{"compound": "rhombohedral TiNa₂TeO₆", "space_group": "R3̄, No. 148", "method": "hybrid DFT (HSE06)", "electron effective mass [mₑ]": 0.54}
{"compound": "Heusler GaNi₂Zr(110) slab", "system": "film 6.4 angstroms in thickness", "method": "DFT (r2SCAN)", "specific surface energy [J/m2]": 1.68}
{"compound": "cubic InZr₃C", "space_group": "Pm3̄m, No. 221", "system": "Zr-site Nb (Nb_{Zr}), with 8.33% niobium", "method": "DFT (r2SCAN)", "unit cell dimension a [Å]": 4.548, "ΔV/V (per-atom volumes) [%]": -1.285}
{"compound": "triclinic MoWS₃Se", "space_group": "P1̄, No. 2", "system": "Mo-site Sb (Sb_{Mo}), 1 of 4 replaced", "method": "optPBE-vdW", "remark": "doubtful", "calculated widest DOS gap near the Fermi level E_F [eV]": 0.255}